MnO7P2Zn (P21/c, #14) by r²SCAN+U → average QTAIM charge of Zn 1.46 e, average QTAIM charge of Mn 1.62 e, average QTAIM charge of P 3.89 e, average QTAIM charge of O -1.55 e
La2O6PtSr (P21/c, #14) by r²SCAN → electron occupation of the 5d subshell per lanthanum atom 1.2, mean energy of the filled lanthanum 5d states measured from the valence band edge -3.06 eV, electron occupation of the 4f subshell per lanthanum atom 0.2, mean energy of the filled lanthanum 4f states measured from the valence band edge -2.12 eV, electron occupation of the 5d subshell per platinum atom 7.6, mean energy of the filled platinum 5d states measured from the valence band edge -3.40 eV
NiO6PoRa2 (R-3m, #166) by r²SCAN → mean local plus induced spin moment per Ni atom 1.87 μ_B
Se8SnTa4 (P63/mmc, #194) by r²SCAN → average QTAIM charge of Sn 1.03 e, average QTAIM charge of Ta 1.54 e, average QTAIM charge of Se -0.90 e
AuSn3Sr2 (Fmmm, #69) by r²SCAN → crystallographic density D_x 6.56 g/cm³
AlGeMg (Pnma, #62) by r²SCAN → V_zz(Mg) -0.57 ×10²¹ V/m², EFG asymmetry parameter η at the Mg site 0.55, modulus of the magnesium nuclear quadrupole coupling e²Qq/h 2.72 MHz, frequency of the uppermost Mg NQR line 0.775 MHz, V_zz(Al) 0.49 ×10²¹ V/m², EFG asymmetry parameter η at the Al site 0.04
PbSe4Sn2Sr (P2/m, #10) by r²SCAN+rVV10 → effective electron mass in the b direction 0.10 m_e, electron effective mass along [101] 0.11 m_e, electron effective mass along [10−1] 0.61 m_e
YCuAuSi2 (I-4m2) by r²SCAN → ε″ (interband, 0.5 eV) 1.2, ε″ (interband, 0.75 eV) 42, ε″ (interband, 1 eV) 27, ε″ (interband, 1.25 eV) 23, ε″ (interband, 1.5 eV) 24, ε″ (interband, 2 eV) 16
Ag2MgSr (P63/mmc, #194) by r²SCAN → bulk modulus B 35 GPa
Au4Ca3 (R-3, #148) by r²SCAN → V_zz(Ca) -1.04 ×10²¹ V/m², EFG asymmetry parameter η at the Ca site 0.63, modulus of the calcium nuclear quadrupole coupling e²Qq/h 1.02 MHz, frequency of the uppermost Ca NQR line 0.210 MHz
BaMn2NdO5 (P4/mmm, #123) by r²SCAN+U → ħω_p (intraband, unscreened) 2.64 eV, smallest principal value of unscreened ħω_p 0.03 eV, energy of the lowest plasmon mode 1.49 eV, onset of interband transitions 3.02 eV, width of the transparent region above the plasmon frequency 1.53 eV, solar absorptance at zero transmittance 73 %
As2O8Rb3Sc (P-3m1, #164) by r²SCAN → average electron effective mass 0.67 m_e
ZnFeGe2O6 (C2/c) by HSE → calculated minimum direct band gap 1.42 eV
Cu2RuY8 (C2/m, #12) by r²SCAN → calculated electronic band gap 0.00 eV
Al5InLa2 (Amm2, #38) by r²SCAN (remark: metallic, and in good metals electrons carry most of the heat) → bulk-to-shear modulus ratio 1.63, longitudinal acoustic velocity 4.95 km/s, S-wave velocity V_S 2.88 km/s, mean sound velocity v_m 3.19 km/s, T_D 333 K, κ_ph,min 0.73 W/m·K
F6MgTc (P-31c, #163) by r²SCAN → shortest Tc–F distance 1.94 Å, shortest Mg–F distance 1.99 Å